Simulation summary

bare silicon (001) surface with a 2×1 reconstruction, band of the symmetric Si-Cl stretch of Cl bonded to Si (mixed with the skeletal bend at SiH bonded to C and two Cl; one mode per cell) at the reacting site after the step SiH2Cl2(g) → SiHCl2* + H* (at the two atoms of one dimer (bare Si and bare C)), slab model with a cell area of 2.4 nm²; DFT-PBEsol (remark: not checked against measurements; the product may have lower forms; rough, from few k-points); infrared intensity (per cell, summed over both in-plane directions): 0.3 km/mol